Simulation summary

Within DFT-PBEsol, Al7N2P2Sb3 [R3m, #160] is found to have a volume per atom of 21 Å3/atom.
Within DFT-r2SCAN, CoPtFe5 [R3m, #160] is found to have a magnetic moment per atom of 2.4 μB/atom.
Cu2ZnSiS4 [Ama2] was studied in MACE-MPA-0 (machine-learned potential), where its enthalpy of formation equals -0.6 eV per atom.
TiIn2AlO6 [R3] (+2% biaxial strain in the (0001) plane) was studied in DFT-PBEsol, where its magnetic moment per atom equals 0.1 μB/atom.
Pd5Ag2Te [I4mm, #107] (uniaxial strain ∥ [001]: +1.2%) was studied in optB88-vdW, where its computed band-gap energy equals 0.0 eV.
Within PET-MAD-S 1.6 (machine-learned potential), MgPb3S2Se2 [R3m] (remark: without LO-TO splitting) is found to have a highest Γ-point phonon frequency of 282 cm⁻¹.
ordered Sn0.75Si0.75Ge0.5C [Pmm2, #25] was studied in SevenNet-0 (machine-learned potential), where its lowest Γ-point phonon frequency excluding acoustic modes (imaginary reported as negative) equals 12.24 cm⁻¹.
Within PET-OMat-S (machine-learned potential), ScTi2VO6 [R3, #146] (ordered R3 structure with 62% unlike-atom pairs) is found to have a volume per atom of 11 Å3/atom.
Within DFT-PBEsol, MnRh3Ga2 [P-3m1, #164] (up-up-down-down antiferromagnetic order) is found to have a computed band-gap energy of 0.0 eV.
Be3CdS4 [P-43m] (on the lattice of Be3ZnS4) was studied in DFT-PBEsol, where its computed lowest direct band-gap energy E_dir equals 2.981 eV.
Within DFT-PBEsol, Ni7Sn [P-6m2] is found to have a near-Fermi-level density of states (DOS, window half-width ≈ 0.2 eV) of 1.577 states/eV per atom, a spin polarization P close to the Fermi level of -59.74 % and a largest atomic spin magnetic moment of 0.550 μB.
Within PET-MAD-S 1.6 (machine-learned potential), Ag2HgPbS2Te2 [C2, #5] (remark: without LO-TO splitting) is found to have a highest Γ-point phonon frequency of 262 cm⁻¹.